Simulation summary

PBEsol ΔSCF on r2SCAN+rVV10 geometries gives a surface Ta atom (bonded to 10 Ta, and to 2 F of the adsorbate; 0.1 Å above the adsorbate-free surface's top heavy atom) beside reacted XeF2 (split into Xe (with no bond to the surface) and 2 × F (on Ta)) on bare Ta(110) surface (coverage 0.81 per nm²) (remark: its lab check passed, but had no case like this; other products may be lower) a core-level Ta 4f7/2 binding energy (from the Fermi level, calibrated to one measured line) of 22.39 eV and a core-level Ta 4f7/2 binding-energy shift (relative to the substrate's own line) of 0.83 eV. LDA predicts that BaTiO3 (perovskite, 8 f.u. cell, 2 Ca in place of Ba, 2 Hf in place of Ti) (one quasi-random cell, stress-free, space group Cm, pseudocubic axes a ≤ b ≤ c) (remark: not checked against measurements) has a lattice constant a of 3.941 Å, a lattice constant b of 3.941 Å, a lattice constant c of 4.047 Å, a volume per formula unit of 62.86 Å³, a mean bond angle at the anions that join octahedra of 170.5 degrees and a largest deviation of a cell angle from 90° of 0.2 degrees. r²SCAN gives an ordered alloy formed by replacing 1 out of every 8 Ti atoms with Co in TiN (Fm-3m) (neutral Ti7CoN8 cell of symmetry Fm-3m, in tension along [100], other stresses relaxed) a transverse strain (along [010], at 1% tensile strain) of -0.2 %, a transverse strain (along [010], at 2.5% tensile strain) of -0.5 %, a transverse strain (along [010], at 5% tensile strain) of -0.9 %, a transverse strain (along [010], at 7.5% tensile strain) of -1.3 %, a transverse strain (along [010], at 10% tensile strain) of -1.6 % and a transverse strain (along [010], at 12.5% tensile strain) of -1.9 %. binary-encounter-Bethe (BEB) theory on Hartree-Fock orbitals with an ωB97M-V threshold gives gaseous InBr3(CO) (name: tribromo(carbonyl)indium) (remark: not checked against measurements) an electron-impact ionization rate coefficient (Maxwellian electrons, kT = 2 eV) of 4.1e-16 m³/s and an electron-impact ionization rate coefficient (Maxwellian electrons, kT = 3 eV) of 3.7e-15 m³/s. ωB97M-V/C-PCM//B3LYP-D4 gives the aqueous cleavage of the Si-H bond of Si(OH)-H on an edge of a ten-atom cage cut from silicon and capped with H, as on a (100) face (a cluster model of silicon) by water (helped by NH3) (3 further explicit waters, etchant at 1 mol/L, associative path) (remark: this method missed its lab check; no saddle was found, so a constrained structure stands in for it) a Gibbs energy of the second transition state relative to the separated reactants (Si-H breaks, 25 °C) of 80.8 kJ/mol. rev-vdW-DF2 predicts that an adatom of Ni on free-standing monolayer GaTe (remark: a further charge may be stable) has a most stable charge with Fermi level in mid gap of 0.00 e. RPBE ΔSCF on r2SCAN+rVV10 geometries predicts that a C atom (bonded to 3 H and C; 3.5 Å above the adsorbate-free surface's top heavy atom; one of 2 alike) of intact adsorbed dicobalt hexacarbonyl tert-butylacetylene on bare Cu(111) surface (coverage 0.67 per nm²) (remark: its lab check passed, but had no case like this; partly dissociated, with a bond stretched by over 18%) has a core-level C 1s binding energy (from the Fermi level, calibrated to one measured line) of 284.03 eV. rev-vdW-DF2 gives the elementary step CH3CH(CH3)OH(ads) → CH3CH(CH2)OH(ads) + H(ads) on Mo(110) at a toluene precoverage of 1.1 nm⁻² (1.75 nm² cell) (remark: this method missed its lab check on clean surfaces' barriers; the clean surface's cell may differ in width) an energy of the transition state less that on the clean surface, both relative to the gas of 0.20 eV. r2SCAN ΔSCF on r2SCAN+rVV10 geometries gives an O atom (in C2H7O2Si; bonded to H and Si; donating an H bond to O) of the adsorbed product of the step O-SiMe(OMe)2* + H2O → O-SiMe(OH)(OMe)* + MeOH (earlier: SiMe(OMe)3 binds at O-H and loses OMe as MeOH) on SiO2 (amorphous, 4.1 surface OH per nm²) (coverage 0.69 per nm²) (remark: not checked against measurements; one small patch, and a learned potential made the glass; the surface is metastable, as it has a lower form; the product may have lower forms) a core-level O 1s binding-energy shift (relative to O bonded to 2 H in gaseous H2O) of -1.97 eV, an initial-state part of the O 1s shift (relative to O bonded to 2 H in gaseous H2O) of 0.09 eV and a final-state (screening) part of the O 1s shift (relative to O bonded to 2 H in gaseous H2O) of -2.06 eV. PBEsol on HSE06 geometries predicts that Si on Ga's site next to interstitial H in zinc-blende GaP (F-43m) (charge +1, spin 1/2, about C3v symmetry, nucleus: Ga with 4 P at 2.35 to 2.36 Å, 5.68 Å from the atom with the most spin, mean of 3 alike) (remark: this charge is never the stable one) has a net spin on the atom (in its Voronoi cell) of 0.008 electrons. r²SCAN predicts that a Zn atom (bonded to 4 O; 3.98 Å from the defect) at an O vacancy (charge +2; the missing O was bonded to 3 Ga; nearest metals Ga at 1.9 Å, Ga at 1.9 Å, Ga at 2.1 Å, Ga at 3.2 Å and Zn at 3.5 Å) in amorphous ternary oxide containing gallium and zinc in a mole ratio of 2 to 1 (remark: such values missed their lab check; a learned potential made the glass; includes a lasting rearrangement of the glass) has a quadrupole coupling C_Q of ⁶⁷Zn of -12.5 MHz and a field-gradient asymmetry η of 0.33. PBEsol on rescaled r2SCAN geometries predicts that a suspended (10-10)-oriented film, 0.42 nm in thickness, of Ni2Al3 (P-3m1) (4 atomic layers, both faces Al-terminated, 300 K, current along [1-210]) (remark: not checked against measurements; very sensitive to the Fermi level) has a ballistic conductance per width of 2.49 G₀/nm, a ballistic conductance per cross-sectional area of 0.464 ×10¹⁵ S/m², a ratio to the bulk's ballistic conductance per area of 0.780 and a ratio to the bulk's conductivity (at the same constant relaxation time) of 0.563. ωB97M-V//ωB97X-D3(BJ) predicts that the gas-phase ion-pair formation e⁻ + GaCl2(hfac) → GaCl(hfac)⁺ + Cl⁻ + e⁻ (hfac: hexafluoroacetylacetonato) (remark: not checked against measurements) has a thermochemical threshold energy at 0 K of 8.07 eV. optB88-vdW on rev-vdW-DF2 geometries gives an ordered monolayer of C6H6O (R-OH → RO* + H*, R = phenyl, H* on a surface anion) on bare AlN(10-10) surface (2.59 molecules per nm², 2 per cell) (remark: not checked against measurements) a reaction energy per molecule (from the uncoated surface and the gas, negative if favourable) of -4.08 eV. r2SCAN molecular dynamics predicts that a recoiling Si atom in SiC (P63mc) (4H polytype, on one of the polytype's inequivalent sites, bonded to 4 C, 192-atom cell at 0 K, kicked along [1 -0.61 -0.39 0.7], 33° from pointing at a bonded neighbour, on a line that passes 0.7 Å from the Si atom 3.0 Å ahead, one trajectory after a recoil of 81 eV) has a potential energy over the perfect crystal's (at 3.35 fs) of 9.29 eV, a potential energy over the perfect crystal's (at 4.82 fs) of 15.31 eV, a potential energy over the perfect crystal's (at 7.48 fs) of 19.34 eV, a potential energy over the perfect crystal's (at 11.1 fs) of 32.82 eV, a potential energy over the perfect crystal's (at 16.73 fs) of 31.22 eV and a potential energy over the perfect crystal's (at 24.83 fs) of 44.23 eV. harmonic transition-state theory on RPBE//rev-vdW-DF2 predicts that the reaction Ir(acac)(CO)2* → Ir(acac)(CO)* + CO* on Ir(211) precovered with 6.6 CH3 per nm² (1.82 nm² cell, acac: acetylacetonate) (remark: may be too fast, as any rise to the separated fragments isn't counted) has a log10 of the reaction probability per collision from the gas (300 °C, if the layer doesn't block it) of -29.5. r²SCAN predicts that zinc blende GaN co-doped with 4.17% Zn and 4.17% Ge on the cation sites (stress-free, one quasi-random Ga44Zn2Ge2N48 cell) (remark: not checked against measurements) has a lattice constant a of 4.501 Å. r2SCAN+rVV10 with HSE06 band edges + a hydrogenic model with r2SCAN's band mass predicts that B in an interstitial position (B_i) in rhombohedral Bi2Se3 (in the growth that favours it most, with chemical potentials relative to the elements of -0.02 eV for B) (remark: a lower state may be missing; not checked against measurements) has a formation energy with Fermi level at valence band top (charge 0) of 1.99 eV. r²SCAN gives an O atom (bonded to 2 In and 2 Zn; 2.87 Å from the defect) at an O vacancy with two H 4.1 and 4.2 Å away (charge 0; as two H on metals; the missing O was bonded to 4 In; the metals nearest to the vacant site are In at 2.3 Å, In at 2.6 Å, In at 2.6 Å, In at 2.8 Å and Zn at 3.0 Å) in amorphous In-Zn oxide (In:Zn = 1:2) (remark: not checked against measurements; a learned potential made the glass; with the core hole its sign may differ) an initial-state O 1s binding-energy shift (relative to its element's mean in the defect-free film) of 0.43 eV and an initial-state O 1s binding-energy shift (relative to the same atom without the defect) of 0.00 eV. HSE06-D3(BJ)//r2SCAN+rVV10 predicts that the reaction Sc(CH3CN)2* + 3 F* → Sc vacancy + ScF3(CH3CN)2(g) at a top Sc atom (originally bonded to 5 F) on ScF3(100) (5-fold-coordinated site) (1.62 nm² cell) (remark: not checked against measurements; a state may be metastable; includes a rearrangement of the surface; the vacancy's form may be peculiar to r2SCAN+rVV10) has a desorption energy of the etch product of 5.83 eV. binary-encounter-Bethe (BEB) theory on G0W0 levels//ωB97X-D3(BJ) gives gaseous IrCp(py) (name: (cyclopentadienyl)(pyridine)iridium) (remark: not checked against measurements) an electron-impact ionization rate coefficient (Maxwellian electrons, kT = 2 eV) of 1.9e-15 m³/s, an electron-impact ionization rate coefficient (Maxwellian electrons, kT = 3 eV) of 1.1e-14 m³/s, an electron-impact ionization rate coefficient (Maxwellian electrons, kT = 5 eV) of 5.9e-14 m³/s and an electron-impact ionization rate coefficient (Maxwellian electrons, kT = 10 eV) of 2.6e-13 m³/s. HSE gives vanadium (V, which isn't a vacancy) on Mg's site in MgO (Fm-3m) (charge +2, spin 1/2, about D4h symmetry, nucleus: O with 1 V at 1.90 Å and 5 Mg at 2.16 to 2.37 Å, 1.9 Å from the atom with the most spin, mean of 2 alike) an isotropic ¹⁷O hyperfine coupling a of 2.70 MHz, an axial ¹⁷O hyperfine coupling b (A∥ = a + 2b) of -0.21 MHz, a quadrupole coupling eQVzz/h of ¹⁷O of -1.23 MHz, a field-gradient asymmetry η of 0.00, a net spin on the atom (in its Voronoi cell) of -0.023 electrons and a net s spin on the atom (in its PAW sphere) of -0.001 electrons. rev-vdW-DF2//r2SCAN+rVV10 gives the etch step (*Si)SiF3 + Br2(g) → *SiBr + SiBrF3(g) (Br2 breaking the last Si-Si back bond; once the site has reacted with 2 F2) on Si(100)-(2×1), with one F on each dimer atom (1.18 nm² cell) (remark: not checked against measurements) an adsorption energy before reaction (negative if bound) of -0.24 eV. PW6B95-D3(BJ)//ωB97X-D3(BJ) gives the gas-phase reaction SiBr4 + CH3CH(CH3)OH → SiBr3OCH(CH3)2 + HBr a reaction enthalpy at 298 K of -36.1 kJ/mol. r2SCAN+rVV10 predicts that the reaction AlMe3 → AlMe2* + Me* (dissociative adsorption) on bare InAs(110) surface (1.57 nm² cell) (remark: not checked against measurements) has an adsorption energy before reaction (negative if bound) of -1.26 eV, a reaction energy (from the separated reactants to the product) of -1.06 eV and a reaction energy (from the separated reactants to the product, at the best site found) of -1.11 eV. DD-PBE0 on HSE06 geometries gives Hg replacing Si (Hg_Si) in β-Si3N4 (charge +1, spin 3/2, about C1 symmetry, nucleus: N with 2 Si at 1.71 Å and 1 Hg at 2.15 Å, 3.19 Å from the atom with the most spin) (remark: the ground state is unsure) an isotropic ¹⁴N hyperfine coupling a of 6.79 MHz, an axial ¹⁴N hyperfine coupling b (A∥ = a + 2b) of 10.2 MHz, a quadrupole coupling eQVzz/h of ¹⁴N of 4.24 MHz and a net spin on the atom (in its Voronoi cell) of 0.618 electrons. r2SCAN+rVV10 gives a bilayer of GaSe-type GaInS2 (S-In-Ga-S from the bottom) on GaSe in AbbA CaaC stacking (sites lettered from the bottom, anions in capitals, strained to a common lattice) (remark: not checked against measurements) an energy relative to AbbA BccB stacking of -1.86 meV per unit cell, an interlayer spacing between the facing atomic planes of 3.187 Å, an electrostatic potential step (vacuum above minus below) of 336.9 mV, an interlayer shear mode of rigid layers of 14.0 cm-1, an interlayer breathing mode of rigid layers of 26.1 cm-1 and an electron transfer from the lower layer to the upper of 0.92 ×10¹² cm⁻². rev-vdW-DF2 predicts that the band of the bend of NH bonded to N and two Rh (the higher in wavenumber of 2 such; one mode per cell) at the reacting site after the step N2H4 → NHNH2* + H* (N2H4 dissociates at a bond to H) on pristine Rh(111) (1.0 nm² cell) (remark: not checked against measurements; the product may have lower forms) has an infrared intensity (per cell, field normal to the surface) of 0.0 km/mol. r²SCAN predicts that Si in an interstitial position (Si_i) in ferroelectric orthorhombic ZrO2 (remark: the guest may have taken a host atom's site) has a Bader charge of the Si atom (defect charge -4) of -1.01 e. HSE06 on r2SCAN geometries gives an O atom (bonded to 1 Ga and 3 Zn; 3.38 Å from the defect) at interstitial H (charge -1; as a hydroxyl; nearest metals Ga at 2.3 Å, Zn at 2.4 Å, Ga at 2.6 Å, Ga at 2.7 Å and Zn at 2.8 Å) in amorphous Ga-Zn oxide (Ga:Zn = 1:2) (remark: such values missed their lab check; a learned potential made the glass; it may ionize in a larger cell; metals trap two of the electrons, and in HSE06 such forms are almost never as stable as charge +1) a quadrupole coupling C_Q of ¹⁷O of -2.91 MHz. binary-encounter-Bethe (BEB) theory on G0W0 levels//ωB97X-D3(BJ) gives gaseous WOBr4 (name: tetrabromooxotungsten) (remark: not checked against measurements) a peak total electron-impact ionization cross section of 22.8 Å² and an electron energy at the peak of the ionization cross section of 65 eV. r²SCAN predicts that Nb diffusion via vacancies in HfC (Fm-3m) (on Hf's site, paired with a vacancy of Hf, rich limits set by the pure elements or spontaneous vacancies, ignoring other compounds) (remark: this method missed its lab check; diffusion in real samples may be far faster) has an activation energy of diffusion with equilibrium vacancies (Hf-rich) of 14.25 eV and an activation energy of diffusion with equilibrium vacancies (C-rich) of 12.81 eV.